a-HfO<sub>2</sub> with an OH site density of 6.7 sites/nm², reaction O-H* + InCp → O-In* + CpH (InCp = (cyclopentadienyl)indium) at a full inhibitor layer of (dimethylamino)trimethylsilane (bound by SiMe3(NMe2) + H* → SiC3H9* + C2H7N; 2.5 per nm²), less one molecule per cell,, 1.19 nm² slab cell, gas phase at 10 Pa by transition-state theory on optB88-vdW//r2SCAN+rVV10 (remark: not checked against measurements; one patch of a glass that a learned potential made; with estimated vibrations) => Arrhenius parameter E<sub>a</sub> for the rate constant from the adsorbed state at 250 °C 0.60 eV, log k (base 10, k in s⁻¹) for the surface reaction from the adsorbed state at 250 °C 6.8, base-10 logarithm of the reverse rate coefficient in s⁻¹ at 250 °C 7.5, −k<sub>B</sub> d ln k<sub>des</sub>/d(1/T) of the gaseous product at 250 °C 0.45 eV, log10(k<sub>des</sub>/s⁻¹) of the gaseous product at 250 °C 11.6, log10 of the reaction probability per surface collision at 250 °C -2.0